1. layered hexagonal GaN co-doped with 16.7 cat% Mg and 8.33 cat% Ta, held flat, stress-free, one quasi-random Ga36Mg8Ta4N48 cell: r²SCAN+rVV10 (remark: not checked against measurements) energy relative to the wurtzite phase 318.7 meV per formula unit
2. product adduct in the gas-phase ligand-exchange reaction of GaH(C2H5)2 with BH3 to give GaH2(C2H5) and BH2CH2CH3, singlet: ωB97X-D3(BJ) B-C distance (bond that the reaction forms) 1.60 Å, B-C Mayer bond order (bond that the reaction forms) 1.10
3. hydroxylated monoclinic HfO2(-111) (2.3 terminal and 2.3 bridging OH per nm²) with OH replaced by Cl at 3.1 per nm², recoil ejection of HfCl2 from the surface, kick along the outward normal to the group HfCl2 as a whole with ligands that it shared with its neighbours, which has 5 Hf-O and 3 Cl-Hf bonds to the surface and whose Hf lies 1.83 Å below the highest atom, 1.31 nm² cell at 0 K: RPBE on r²SCAN geometries (remark: not checked against measurements) frozen-atom removal energy (to take neutral HfCl2 far away with every atom frozen) 16.65 eV
4. reaction Ta((CH3)3CN)* → Ta* + (CH3)3CN* on Al-terminated Al3Ta(110) precovered with 17.2 Al per nm², 1.4 nm² cell: harmonic transition-state theory on RPBE//rev-vdW-DF2 (remark: the surface itself rearranges; the layer rearranges into a higher form than its reference, and a lower one may exist; an adsorbed state may be short-lived; the barrier may be far too high, as the path may not begin at the reactant's lowest pose; a lower path, on which other bonds change too, may exist; only an estimate, as no saddle converged) log10 of the forward rate constant in s⁻¹ (200 °C) -8.7, log10 of the forward rate constant in s⁻¹ (300 °C) -4.8, log10 of the forward rate constant in s⁻¹ (400 °C) -2.0
5. aqueous oxidation of the Si-As bond of SiF3-AsH2 (a cluster model of arsenic-doped silicon) by peracetic acid, 3 further explicit waters, etchant at 1 mol/L, an alternative to the lowest path found, multistep oxidation: r²SCAN-D4/SMD//B3LYP-D4 (remark: this method missed its lab check; rough, as a constrained structure stands in for a saddle) Gibbs energy barrier at 25 °C (largest rise from the reactants or any minimum reached first) 37.2 kJ/mol
6. H adsorbed on the Al/Co-terminated CoAl(110) surface with 17.6 preadsorbed Co atoms per nm², 0.91 nm² cell: rev-vdW-DF2 (remark: this method missed its lab check on clean surfaces) formation energy (against H2(g)) -0.64 eV, change in adsorption energy from the clean surface (positive if weaker) 0.09 eV
7. product adduct in the gas-phase ligand-exchange reaction of Pt(CH2CHCH2)2 with GeH4 to give PtH(CH2CHCH2) and GeH3CH2CHCH2, singlet: PBE0-D3(BJ)//ωB97X-D3(BJ) (remark: not checked against measurements) enthalpy at 298 K relative to the separated reactants -42.5 kJ/mol
8. hafnon (HfSiO4), B–Ti complex (BSi–TiHf), charge 0, spin 1/2, about Cs symmetry, nucleus: Si with 4 O at 1.61 to 1.63 Å, 3.87 Å from the atom with the most spin: DFT-HSE06 (remark: a lower, rearranged state exists; the isotropic part lacks core polarization) isotropic ²⁹Si hyperfine coupling a 1.44 MHz, axial ²⁹Si hyperfine coupling b (A∥ = a + 2b) -0.24 MHz
9. amorphous In-Ga-Zn oxide (In:Ga:Zn = 1:3:6), Zn atom (bonded to 4 O; 3.46 Å from the defect) at an O vacancy (charge 0; the missing O was bonded to 1 In, 1 Ga and 2 Zn; nearest metals In at 1.6 Å, Ga at 1.9 Å, Zn at 2.1 Å, Zn at 2.1 Å and Zn at 3.5 Å): LAK on r²SCAN geometries (remark: such values missed their lab check; a learned potential made the glass) quadrupole coupling C_Q of ⁶⁷Zn 19.1 MHz
10. gas-phase reaction SiCl(CH3)(OH)2 + H2O → SiCl(OH)3 + CH4: r²SCAN-D4//ωB97X-D3(BJ) reaction enthalpy at 298 K -107.1 kJ/mol
11. O vacancy near the interface of ZrO2/SiO2 on the Si(001) substrate, 1.7 Å into the amorphous SiO2 from interface 3, the second interface of SiO2 with ZrO2, at a site bonded to 2 Si: TASK (remark: one site in one model; includes a wider rearrangement of the stack; not converged with the cell's size; the same calculation in HSE06 missed its lab check) transition level above valence band of Si (+2/0) 0.17 eV
12. gas-phase dissociative electron attachment e⁻ + CoCp(SMe2) → Co(SMe2) + Cp⁻: ωB97M-V//ωB97X-D3(BJ) (remark: not checked against measurements; a ground state's spin is unsure) thermochemical threshold energy at 0 K 1.95 eV
13. an In dangling bond (backed by two P and one O) near the interface of HfO2 on In-terminated InP(001), 1.0 Å into the InP from interface 2, the lower cation-terminated (001) face of InP against HfO2: DFT-r2SCAN (remark: one site in one model; the carrier is trapped on other atoms nearby; a charge may be bound only by the small cell; the same calculation in HSE06 failed its lab check on Si and SiC) effective correlation energy U (charge 0) -0.02 eV
14. indium zinc oxide (amorphous, 1 In per 3 Zn), O atom (bonded to 3 Zn; to 4 Zn without the defect; 2.17 Å from the defect) at an O vacancy (charge +2; the missing O was bonded to 4 Zn; nearest metals Zn at 1.9 Å, Zn at 2.1 Å, Zn at 2.4 Å, Zn at 2.9 Å and Zn at 2.9 Å): LAK on r²SCAN geometries (remark: such values missed their lab check; a learned potential made the glass) quadrupole coupling C_Q of ¹⁷O 3.37 MHz
15. reaction Ru(C2H5)Cp(CO)2* + O* → Ru(C2H5)Cp(CO)* + CO2* on Ru(10-11): harmonic transition-state theory on r²SCAN+rVV10//rev-vdW-DF2 (remark: the same calculation in rev-vdW-DF2 missed its lab check on barriers; a bond is so stretched that an adsorbate may be little more than its pieces; the saddle is only one stage's, and another may be higher; the barrier may be far too high, as the path may not begin at the reactant's lowest pose; DFT didn't follow the whole path) log10 of the backward rate constant in s⁻¹ (300 °C, per site at unit coverages) -4.7
16. 2H-AlN, Co on the Al site (CoAl), charge +1, 5 unpaired electrons, no free-carrier scattering, 1e20 defects/cm³, averaged over directions: PBEsol (partly with r²SCAN force constants) + T-matrix and Boltzmann transport (remark: the same calculation in r2SCAN missed its lab check on dopants that give free carriers; the defect's scattering is probably a little low; leaves out scattering by the defect's spin or reorientation) reduction of the lattice thermal conductivity at 300 K 46 %, added thermal resistivity at 300 K 2.7 m K/kW